Computed values

According to DFT-r2SCAN, a defect pair of Si substituting for Al and Hf substituting for Al in alpha-alumina (space group R-3c, #167) (ground-state structure at each charge state q) (remark: not checked against measurements) has a V_rel (q = 0) of 16.6 Å3, a biaxial strain coefficient of the formation energy, (001) plane, tensile strain positive, charge state q = 0 of -468 meV/% and a dE_f/dε (uniaxial stress ∥ [100], tensile ε > 0, q = 0) of -165 meV/%.
At the TASK level, an O vacancy near the interface of a Hf0.5Zr0.5O2 and SiO2 bilayer on Si(001), Hf0.5Zr0.5O2 outermost (1.0 Å from the lower Si(001) interface (interface 4) into the amorphous SiO2, bonded to 2 Si atoms) (remark: one site in one model; a metastable level in HSE06; not converged with the cell's size; the same calculation in HSE06 missed its lab check) shows a +2/+1 CTL with respect to the VBM of Si of 0.40 eV.
At the DFT-HSE06 level, an O vacancy with added F near the interface of monoclinic HfO2(001) on amorphous SiO2 (distance from interface 1 into the amorphous SiO2: 2.0 Å) (remark: one site in one model; a metastable level; the passivant doesn't stay bonded at the defect; this method missed its lab check) shows a height of the +1/0 charge-state transition level above the valence band maximum of monoclinic HfO2 of 5.64 eV and a height of the 0/-1 charge-state transition level above the valence band maximum of monoclinic HfO2 of 3.98 eV.
According to r2SCAN+rVV10, the reaction 1/2 O2(g) → O(surface) on O-covered Au(111) at a coverage of 3.4 O atoms/nm², starting from the clean surface (0.87 nm² surface cell) (remark: this method missed its lab check; a rebuilt layer, which a real surface needn't reach) has a mean reaction energy between zero coverage and this coverage of -0.13 eV and an average ΔE of reaction over the coverage range from 1.1 per nm² to the present coverage of -0.10 eV.